Simulation summary

Within vdW-DF-cx+U, CuZnHgBS4 in I-4 (remark: doubtful: the cell and its end members may not have kept one structure) is found to have a mixing energy relative to CuHg2BS4 and CuZn2BS4 in the I-4 structure of -16.01 meV per atom.